## HfSi3C4 (Amm2), Imm2 order with 42% unlike pairs
AK13 results
median optical transition energy E_med: 6.292 eV

## trigonal SbSeBr (P3m1)
TM results
median optical transition energy E_med: 3.670 eV

## orthorhombic LaTaN₂O (Fmmm), relaxed from C2/m
PBEsol results
median optical transition energy E_med: 3.700 eV
relative total energy (Fmmm phase taken as zero): 0.000 meV per atom

## monoclinic ScCuS₂O₈ (C2/m)
TASK results
median optical transition energy E_med: 12.46 eV

## tetragonal Ca₂HfGeO₆ (I4/m)
PBEsol results
median optical transition energy E_med: 8.547 eV

## SNF (P-421c), at 3 GPa
SOGGA11 results
median optical transition energy E_med: 8.322 eV

## argyrodite Li₆PO₅Cl
BEEF-vdW results
median optical transition energy E_med: 10.83 eV

## B4BiAsSb2 (Amm2), -0.8% biaxial strain in the (001) plane
HLE17 results
median optical transition energy E_med: 4.728 eV

## Cs2AlGaC4O12 (P-1), -1% uniaxial strain along [100]
PBEsol results
median optical transition energy E_med: 12.02 eV
elastic strain energy: 0.594 meV per atom
uniaxial tensile stress (negative in compression): -1.229 GPa

## orthorhombic SrSnO₃ (Imma)
r2SCAN results
median optical transition energy E_med: 9.490 eV

## monoclinic KCN (Cc)
HSE06+BSE results
median optical transition energy E_med: 9.444 eV

## monoclinic In₃AsS₃ (Cm)
r2SCAN results
median optical transition energy E_med: 5.053 eV

## orthorhombic NaAg₃ZrSe₂S₂ (Cmm2)
r2SCAN results
median optical transition energy E_med: 5.279 eV

## orthorhombic Ba₂CdPBi (Cmc2₁)
PBEsol results
median optical transition energy E_med: 2.716 eV

## orthorhombic Ta₂O₅ (Pnma), lattice parameters set to V₂O₅ values
r2SCAN results
median optical transition energy E_med: 8.698 eV

## trigonal CsKSF₆ (P312), lattice parameters set to CsKSeF₆ values
r2SCAN results
median optical transition energy E_med: 8.840 eV

## orthorhombic ZnSiN₂, [100], [010] shear strain component = +3.6%
PBEsol results
median optical transition energy E_med: 8.508 eV
elastic strain energy: 5.175 meV per atom
shear stress τ: 4.478 GPa

## tetragonal KNaPo (P4/nmm)
Hartree-Fock results
median optical transition energy E_med: 10.35 eV

## ilmenite-type ZnSnO₃ (R3̄), [112̄0], [0001] shear strain component = +0.75%
r2SCAN results
median optical transition energy E_med: 9.107 eV
elastic strain energy: 0.070 meV per atom
shear stress τ: 0.240 GPa

## wurtzstannite Cu₂ZnSiSe₄, pressurized to 1.5 GPa
PBEsol results
median optical transition energy E_med: 4.351 eV

## CaNbVO6 (P-1), P-1 order with 67% unlike pairs
HSE06 results
median optical transition energy E_med: 8.166 eV

## MgSiO3 post-perovskite (Cmcm)
r2SCAN results
median optical transition energy E_med: 14.44 eV

## Mg2C3 (Pnnm), at 3 GPa
HSE06+BSE results
median optical transition energy E_med: 6.274 eV

## tetragonal ordered Sn₀.₅Ge₀.₅Se₂ (P4̄2c)
PBEsol results
median optical transition energy E_med: 3.960 eV